DFT results

We ran rev-vdW-DF2//r2SCAN+rVV10 on the etch step (*Si)3Si• + IF5(g) → (*Si)3SiF + IF4(g) (the dangling bond taking F from IF5) on Si(111), with one F on each top Si atom (1.15 nm² cell) (remark: not checked against measurements) and found that its adsorption energy before reaction (negative if bound) is -0.32 eV, its reaction energy (from the separated reactants to the separated products) is -1.89 eV, its reaction energy (from the separated reactants to the adsorbed products, before desorption) is -1.71 eV and its desorption energy of the gaseous product is -0.17 eV.
We ran ωB97M-V//r2SCAN+rVV10 with a CCSD(T) cluster correction on the etch step (*O)3Si(OH) + HBr(g) → (*O)3SiBr + H2O(g) (HBr replacing OH) on amorphous SiO2 with 4.1 OH per nm² (at a site where one Si atom starts bonded to O at 1.59, O at 1.61, O at 1.64, O at 1.65 Å, 1.45 nm² cell) (remark: not checked against measurements; one patch of a glass that a learned potential made; one site of one small amorphous model; the surface is metastable, as it has a lower form) and found that its adsorption energy before reaction (negative if bound) is -0.34 eV, its reaction energy (from the separated reactants to the separated products) is 0.59 eV, its reaction energy (from the separated reactants to the adsorbed products, before desorption) is 0.38 eV and its desorption energy of the gaseous product is 0.21 eV.